First-principles data

NiKP3O9 [#146]
functional: r2SCAN+U
C15: -2.6 GPa